Computed values

We ran r²SCAN on the (100) surface of Ti4N3 (I4/mmm) and found that its E_vac − EF is 2.97 eV.

When BiSn2Pt2NiZr2Lu (C2221) is calculated with r²SCAN, the shear modulus of elasticity is 64 GPa and the E is 164 GPa.

When RbK3Lu3HfO7N (Pmc21) is calculated with r²SCAN+rVV10, the formation energy from the elements is -2.83 eV per atom.

When ordered BSe0.5S0.5 (P2/m) is calculated with HSE06, the formation energy from the elements is -0.34 eV per atom.

We ran PBEsol on the (110) surface of Mo3Sb (Pm-3n) and found that its surface energy σ is 2.06 J/m2.

We ran r²SCAN on Tl2Sc3Ta8C4S14 (P-3) and found that its net spin moment is 0.00 μB per atom.

When Sr10Al4Si6O (Immm) is calculated with r²SCAN, the V/N is 28.3 Å³ per atom.

We ran RPBE on the (0001) surface of PdTe2 (P-3m1) (slab: large) and found that its RPBE adsorption energy of O is 1.91 eV, its RPBE-calculated adsorption energy E_ads for OH is 1.02 eV and its E_ads(O) − E_ads(OH) (RPBE) is 0.89 eV.

When the (101) surface of CrSi2 (I4/mmm) (ISPIN = 1) is calculated with r²SCAN, the E_vac − EF is 5.01 eV. When CrSi2 (P6222) is measured, the work function is 3.9 eV (approximate mid-value of reported values).

When Zr4Ge5As (Cmcm) is calculated with r²SCAN, the V/N is 18.7 Å³ per atom.

When AlFeN (P4/nmm) is calculated with r²SCAN, the formation energy from the elements is -0.65 eV per atom.

When SnPd4Sb3 (Imm2) is calculated with r²SCAN, the net spin moment is 0.00 μB per atom.

We ran r²SCAN on GaCo3Ta3SiAs (P212121) and found that its V/N is 13.5 Å³ per atom.

When the (105) surface of Pd2SrAs2 (I4/mmm) is calculated with r²SCAN, the E_vac − EF is 3.32 eV.

We ran r²SCAN+D4 on LiH2PO4 (C2) and found that its formation energy from the elements is -1.96 eV per atom. When LiH2PO4 (Pna21) is measured, the formation enthalpy is -1586.6 kJ/mol, or -2.0555 eV/atom (298 K).

We ran HSE06 on SrCa3N2F2 (R-3m) and found that its calculated direct band gap is 2.91 eV, its calculated Eg^SOC is 2.83 eV, its density is 3.48 g/cm^3 and its signed distance to the hull of all other phases (positive above) is 15 meV per atom.